First-principles data

When KMg2N4Re (space group #31) is calculated with DFT (r2SCAN), the hole effective mass along c is 3.1 m0, the hole eff. mass (b direction) is 4.5 m0 and the hole effective mass along [100] is 4.7 m0. We ran DFT (r2SCAN) on Li4P2O7 (tetralithium pyrophosphate) (space group #14) and found that its mh at 7° to [001] is 8.6 m0, its hole effective mass at 7° from the normal to the bc plane is 30 m0 and its hole eff. mass (b direction) is 39 m0. We ran DFT (r2SCAN) on ordered Mg0.75Cd0.25O (space group #65) and found that its hole effective mass along [100] is 0.53 m0 and its hole effective mass along c is 2.6 m0. We ran DFT (r2SCAN) on ScCmO3 (space group #62) and found that its hole eff. mass (b direction) is 6.0 m0, its hole effective mass along c is 6.4 m0 and its hole effective mass along [100] is 8.5 m0. When H5Na3Zn (space group #140) is calculated with DFT (r2SCAN), the hole effective mass mh* in the (001) plane is 1.3 m0 and the hole effective mass along c is 1.4 m0. We ran r2SCAN+rVV10 on Ba6ClF2N3 (space group #164) and found that its hole effective mass mh* in the (001) plane is 3.2 m0 and its hole effective mass along c is 46 m0. We ran r2SCAN+U on GaNi2O7Sr2Y (space group #46) and found that its hole effective mass along c is 0.57 m0 and its hole eff. mass (b direction) is 1.1 m0. When Br6CuRbY (space group #1) is calculated with r2SCAN+rVV10, the effective mass of holes at 10° to the b-axis is 6.1 m0, the mh at 14° to [001] is 16 m0 and the hole effective mass at 17° from the normal to the bc plane is 27 m0.